Simulation summary

We ran PET-OMAD-S (machine-learned potential) on Ta4W3(010) surface [Cm, #8] (6.4 Å thick film) and found that its surface energy is 3.5 J/m2.